Computed values

We ran LAK on r²SCAN geometries on an O atom (bonded to 1 In and 2 Ga; 3.09 Å from the defect) at interstitial H (charge +1; as a hydroxyl; nearest metals In at 2.6 Å, Zn at 2.7 Å, Zn at 2.7 Å, Zn at 2.7 Å and Ga at 3.3 Å) in amorphous InGaZnO4 of low density (5.24 g/cm³) (remark: such values missed their lab check; a learned potential made the glass) and found that its quadrupole coupling C_Q of ¹⁷O is 4.94 MHz.